Calculated properties

compound & case & functional & remark & result \\
\hline
monoclinic ZrO2 & Si(Zr)–O(i) center, spin-1/2 center with charge -1 and roughly C1 symmetry & HSE06 & this charge is never the stable one & total spin-up minus spin-down population of the O atoms 1.01 electrons; total spin-up minus spin-down population of the Si atoms 0.01 electrons; total spin-up minus spin-down population of the Zr atoms -0.02 electrons \\
elementary step SiH3Cl* → SiH2Cl* + H* on the Cl-precovered (8.8 per nm²) Si-terminated RhSi(011) surface of MnP type, axes b < a < c & simulation cell of 1.58 nm² in the surface plane & harmonic transition-state theory on rev-vdW-DF2 & this method missed its lab check on clean surfaces' barriers; the layer rearranges into a higher form than its reference, and a lower one may exist; an adsorbed state may be short-lived & log10 of the backward rate constant in site⁻¹ s⁻¹ at 300 °C and unit coverages 0.6 \\